DFT results

Q: What does PBE+D3 give for a sheet of Sb4Se3Te3 in C2/m (2 layers)?
A: The hole effective mass (harmonic mean over directions) is 0.428 m₀.

Task: estimate the optB88-vdW result for ordered Hf0.5Zr0.5Br4 in P2, no. 3 (remark: doubtful).
Answer: hole effective mass (harmonic mean over directions) 1.313 m₀

Task: estimate the r²SCAN+D3(BJ) result for a sheet of AlSe in C2/m (2 layers).
Answer: hole effective mass (harmonic mean over directions) 1.198 m₀

Q: What does r²SCAN give for Pb3Sn2Se3S2 in Cm, no. 8?
A: The hole effective mass (harmonic mean over directions) is 0.124 m₀ and the formation energy referenced to the C2/m phases of Pb3Sn2S5 and Pb3Sn2Se5 is 0.820 meV per atom.

Q: What does GGA-PBEsol give for ScAlTaNbO8 in Cm (remark: doubtful)?
A: The hole effective mass (harmonic mean over directions) is 5.438 m₀.

Q: What does optB88-vdW give for a sheet of W3S4Se2 in Cm (2 layers)?
A: The hole effective mass (harmonic mean over directions) is 1.067 m₀.

Q: What does GGA-PBEsol give for NaCuHgI4 in P222, no. 16 (remark: doubtful)?
A: The hole effective mass (harmonic mean over directions) is 1.119 m₀.

Q: What does rev-vdW-DF2 give for ordered Sn0.5Ge0.5BiSbTe4 in C2/m, no. 12 (remark: doubtful: the gap is so narrow that the bands may be inverted)?
A: The hole effective mass (harmonic mean over directions) is 0.057 m₀.